With DFT-LDA, we obtain for TaCd in Cmme, #67 a calculated band gap of 0.00 eV. With DFT-LDA, we obtain for Zn4Sn2S3Se3 in Cm, #8 a calculated band gap of 0.79 eV. With DFT-LDA, we obtain for Nb3MoCu2Al6 in P3m1, #156 a calculated band gap of 0.00 eV. Calculations on LaB4C4 in P-6m2, #187 (under biaxial strain of +2.4% in the (0001) plane) with MS2 yield a calculated band gap of 0.00 eV.